DFT results

optB86b-vdW on r2SCAN geometries gives vacancy-assisted magnesium migration in Ni3Si in No. 221 (substitutional on the Ni site, paired with V_Ni) (remark: not checked against measurements; an upper bound; activation energies built on it missed their lab check) an activation energy for migration in three dimensions of 1.10 eV and a highest saddle-point energy for solute jumps, relative to the most stable solute–vacancy pair of 0.31 eV.
optB86b-vdW on r2SCAN geometries predicts that In migration by the vacancy mechanism in RuSi in Pm-3m (on Ru's site, paired with a vacancy of Ru) (remark: not checked against measurements; activation energies built on it missed their lab check) has an activation energy for migration in three dimensions of 3.27 eV and a highest saddle-point energy for solute jumps, relative to the most stable solute–vacancy pair of 3.27 eV.
r2SCAN gives Cr migration by the vacancy mechanism in HfC in Fm-3m (on Hf's site, paired with a vacancy of Hf) (remark: not checked against measurements; a lower path may be missing; activation energies built on it missed their lab check) an activation energy for migration in three dimensions of 5.21 eV and a highest saddle-point energy for solute jumps, relative to the most stable solute–vacancy pair of 4.95 eV.
r2SCAN predicts that vacancy-assisted platinum migration in IrO2 in No. 136 (substitutional on the Ir site, paired with V_Ir) (remark: not checked against measurements; a structure wasn't relaxed in its final electronic state; activation energies built on it missed their lab check) has an activation energy for migration in three dimensions of 4.88 eV and a highest saddle-point energy for solute jumps, relative to the most stable solute–vacancy pair of 4.09 eV.
optB86b-vdW on r2SCAN geometries gives K migration by the vacancy mechanism in Pd2Si in P-62m (on Pd's site, paired with a vacancy of Pd) (remark: not checked against measurements; activation energies built on it missed their lab check) an activation energy for migration within the (001) plane of 1.31 eV, an upper bound on the 3D migration barrier of 4.11 eV and a highest saddle-point energy for solute jumps, relative to the most stable solute–vacancy pair of 1.21 eV.
RPBE gives diffusion of the pair of substitutional Sb and a vacancy on Si sites in bulk C54 TiSi2 (remark: the same calculation in r2SCAN missed its lab check) a migration barrier Em of 0.90 eV.
optB86b-vdW on r2SCAN geometries gives vacancy-assisted yttrium migration in RuTi in No. 221 (starting from Y_Ru + V_Ru, lowest-energy pair with Y moved to the Ti site) (remark: not checked against measurements; a structure wasn't relaxed in its final electronic state; an upper bound; activation energies built on it missed their lab check) an activation energy for migration in three dimensions of 4.33 eV and a highest saddle-point energy for solute jumps, relative to the most stable solute–vacancy pair of 1.76 eV.
RPBE on r2SCAN geometries gives diffusion of interstitial tantalum in Mo2C in No. 60 (lattice constants a < c < b) (remark: not checked against measurements) an activation energy for migration in three dimensions of 1.80 eV, a highest saddle-point energy along the Ta diffusion path relative to bulk Ta of 6.78 eV, an E_int − E_min, with E_int for the true interstitial and E_min for the lowest-energy form, on a host site of 0.84 eV and an interstitial migration energy Em along a path that never takes a substitutional site of 0.97 eV.
r2SCAN predicts that diffusion of the interstitial B along the Σ5 (310)[001] symmetric tilt grain boundary in CsCl-type NiAl (remark: not checked against measurements) has a migration barrier along [001] of 0.95 eV, a migration barrier along [1-30] of 3.05 eV, a lowest-direction migration energy relative to bulk of 0.70 eV and a migration barrier in the easiest direction minus the bulk's, plus the segregation energy of -2.91 eV.
HSE06 gives S migration by the interstitial mechanism in zinc-blende AlAs in F-43m (path: the lowest for long-range travel, charge 0) (remark: not checked against measurements) a diffusion barrier of 0.92 eV, a volume of migration, defined as +∂Em/∂p of 2.7 Å^3, a biaxial strain sensitivity of the activation energy for migration, (001) plane, tension positive, signed minimum over orientations of -39 meV/%, a maximum ∂Em/∂ε_biax over orientations, (001) plane, tensile strain positive of 37 meV/%, a minimum strain derivative of the migration barrier over orientations, uniaxial stress along [110] (tensile strain positive) of -30 meV/% and a maximum strain derivative of the migration barrier over orientations, uniaxial stress along [110] (tensile strain positive) of 66 meV/%.
RPBE on r2SCAN geometries predicts that diffusion of interstitial niobium in Ti2AlN in No. 194 (remark: not checked against measurements) has an activation energy for migration within the (001) plane of 0.57 eV and a highest saddle-point energy along the Nb diffusion path relative to bulk Nb of 3.77 eV.
PBEsol on r2SCAN geometries predicts that diffusion of interstitial beryllium in NiSi2 in No. 225 (remark: not checked against measurements) has an activation energy for migration in three dimensions of 0.84 eV and a highest saddle-point energy along the Be diffusion path relative to bulk Be of 3.27 eV.
optB86b-vdW on r2SCAN geometries gives vacancy-assisted magnesium migration in Ti5Si3 in No. 193 (substitutional on the Ti site, paired with V_Ti) (remark: not checked against measurements; a structure wasn't relaxed in its final electronic state; activation energies built on it missed their lab check) a migration energy along [001] of 2.79 eV, an upper bound on the 3D migration barrier of 3.24 eV and a highest saddle-point energy for solute jumps, relative to the most stable solute–vacancy pair of 1.48 eV.
PBEsol on r2SCAN geometries gives Ni migration by the vacancy mechanism in HfB2 in P6/mmm (on Hf's site, paired with a vacancy of Hf) (remark: not checked against measurements; a lower path may be missing; activation energies built on it missed their lab check) an activation energy for migration within the (001) plane of 4.44 eV and a highest saddle-point energy for solute jumps, relative to the most stable solute–vacancy pair of 4.44 eV.
r2SCAN predicts that vacancy-assisted tantalum migration in Nb2N in No. 162 (substitutional on the Nb site, paired with V_Nb) (remark: not checked against measurements; activation energies built on it missed their lab check) has an activation energy for migration within the (001) plane of 3.46 eV, an upper bound on the 3D migration barrier of 4.20 eV and a highest saddle-point energy for solute jumps, relative to the most stable solute–vacancy pair of 3.46 eV.
r2SCAN predicts that diffusion of interstitial nickel in ZB GaAs (path: the lowest for long-range travel, charge 0) has a diffusion barrier of 0.47 eV.
r2SCAN predicts that vacancy-assisted iridium migration in ZrC in No. 225 (substitutional on the C site, paired with V_C) (remark: not checked against measurements; activation energies built on it missed their lab check) has an activation energy for migration in three dimensions of 2.80 eV and a highest saddle-point energy for solute jumps, relative to the most stable solute–vacancy pair of 1.10 eV.
RPBE gives diffusion of the pair of substitutional Ag and a vacancy on Si sites along the (211) twin boundary in C11b MoSi2 (remark: not checked against measurements) a migration barrier along [1-20] of 2.18 eV, a migration barrier along [21-5] of 2.18 eV and a lowest-direction migration energy relative to bulk of 1.40 eV.
HSE06 gives diffusion of interstitial phosphorus in zinc-blende BN (path: the lowest for long-range travel, charge +1) (remark: not checked against measurements) a diffusion barrier of 4.04 eV.
RPBE on r2SCAN geometries predicts that vacancy-assisted scandium migration in Ti2CN in No. 141 (alloy with ordered site occupancy, diffusing atom at a Ti lattice site, forming a pair with a missing Ti atom) (remark: not checked against measurements; activation energies built on it missed their lab check) has an activation energy for migration in three dimensions of 4.21 eV and a highest saddle-point energy for solute jumps, relative to the most stable solute–vacancy pair of 4.07 eV.
r2SCAN gives diffusion of the pair of substitutional Sb and a vacancy on Si sites along the (103)[010] symmetric tilt grain boundary in C11b WSi2 (remark: not checked against measurements) a migration barrier along [010] of 1.83 eV, a migration barrier along [-301] of 2.61 eV, a lowest-direction migration energy relative to bulk of 0.77 eV and a migration barrier in the easiest direction minus the bulk's, plus the segregation energy of -0.43 eV.
r2SCAN gives vacancy-assisted germanium migration in RhAl in No. 221 (substitutional on the Rh site, paired with V_Rh) (remark: not checked against measurements; an upper bound; activation energies built on it missed their lab check) an activation energy for migration in three dimensions of 3.43 eV and a highest saddle-point energy for solute jumps, relative to the most stable solute–vacancy pair of 1.02 eV.
RPBE gives diffusion of the pair of substitutional Zr and a vacancy on Al sites along the Σ3 (111)[1-10] symmetric tilt grain boundary in CsCl-type IrAl (remark: not checked against measurements) a migration barrier along [1-10] of 1.85 eV, a migration barrier along [11-2] of 1.85 eV, a lowest-direction migration energy relative to bulk of -1.17 eV and a migration barrier in the easiest direction minus the bulk's, plus the segregation energy of -1.64 eV.
optB86b-vdW on r2SCAN geometries predicts that In migration by the interstitial mechanism in TaC in Fm-3m (remark: not checked against measurements) has an activation energy for migration in three dimensions of 3.48 eV, a highest saddle-point energy along the In diffusion path relative to bulk In of 16.04 eV, an E_int − E_min, with E_int for the true interstitial and E_min for the lowest-energy form, on a host site of 1.98 eV and an interstitial migration energy Em along a path that never takes a substitutional site of 1.50 eV.